Computed values

Q: What does PBE+D3(BJ) give for WNb3S8 [P-6m2] (+2% biaxial strain in the (0001) plane) (remark: doubtful)?
A: The N(E) within ~0.4 eV of EF is 0.525 states/eV per atom.